Calculated properties

| Compound | Space group | Method | Result |
|---|---|---|---|
| Ac2ONBr | I-4m2, no. 119 | r²SCAN+rVV10 | nearest neighbours (Ac–N) 2.44 Å; nearest neighbours (Ac–O) 2.44 Å; nearest neighbours (Ac–Br) 3.72 Å |
| CrFe2CoP2 | Pmc21, no. 26 | r2SCAN | nearest neighbours (Co–P) 2.16 Å; nearest neighbours (Fe–P) 2.21 Å; nearest neighbours (Cr–P) 2.46 Å |
| Ti2W4Al3C3 | C2/c | r2SCAN | nearest neighbours (W–C) 2.09 Å; nearest neighbours (Ti–C) 2.12 Å; nearest neighbours (W–Al) 2.78 Å |
| Sr2Mg4SnGe3 | P-4m2, no. 115 | r2SCAN | nearest neighbours (Mg–Ge) 2.59 Å; nearest neighbours (Mg–Sn) 2.83 Å; nearest neighbours (Sr–Mg) 3.50 Å |
| V11Ge8 | Pnma, no. 62 | r2SCAN | nearest neighbours (V–V) 2.41 Å; nearest neighbours (Ge–Ge) 2.43 Å; nearest neighbours (V–Ge) 2.49 Å |
| La3Y2 | P-3m1, no. 164 | r2SCAN | nearest neighbours (La–Y) 3.67 Å |
| Sc2MgRh5Si2 | P4/mbm, no. 127 | r2SCAN | nearest neighbours (Rh–Si) 2.33 Å; nearest neighbours (Sc–Si) 2.70 Å; nearest neighbours (Mg–Rh) 2.72 Å |
| LiAcVN3 | Cmcm, no. 63 | r2SCAN | nearest neighbours (V–N) 1.78 Å; nearest neighbours (Li–N) 2.00 Å; nearest neighbours (Ac–N) 2.72 Å |
| CaLaPd4Al2 | P-6m2, no. 187 | r2SCAN | nearest neighbours (Pd–Al) 2.59 Å; nearest neighbours (Ca–Pd) 3.04 Å; nearest neighbours (La–Pd) 3.12 Å |
| LaPd5 | P6/mmm, no. 191 | r2SCAN | nearest neighbours (Pd–Pd) 2.67 Å; nearest neighbours (La–Pd) 3.08 Å |
| La2GeSi | Amm2, no. 38 | r2SCAN | nearest neighbours (Si–Si) 2.47 Å; nearest neighbours (Ge–Ge) 2.61 Å; nearest neighbours (La–Ge) 3.15 Å; nearest neighbours (La–Si) 3.15 Å |
| WCrB2 | I41md, no. 109 | r2SCAN | nearest neighbours (B–B) 1.84 Å; nearest neighbours (Cr–B) 2.23 Å; nearest neighbours (W–B) 2.27 Å |
| Cd2Os(CN)6 | P-31m | r2SCAN | nearest neighbours (C–N) 1.17 Å; nearest neighbours (Os–C) 2.01 Å; nearest neighbours (Cd–N) 2.36 Å |
| FeZrSbO6 | P312, no. 149 | r²SCAN+U | nearest neighbours (Sb–O) 1.98 Å; nearest neighbours (Fe–O) 2.02 Å; nearest neighbours (Zr–O) 2.13 Å |
| Cu3Co(OH)6Cl2 | P21, no. 4 | r²SCAN+U | nearest neighbours (O–H) 0.98 Å; nearest neighbours (Cu–O) 1.97 Å; nearest neighbours (H–Cl) 2.09 Å; nearest neighbours (Co–O) 2.10 Å |
| Cs2AgCmI6 | Fm-3m | r²SCAN+rVV10 | nearest neighbours (Ag–I) 2.98 Å; nearest neighbours (Cm–I) 3.05 Å; nearest neighbours (Cs–I) 4.26 Å |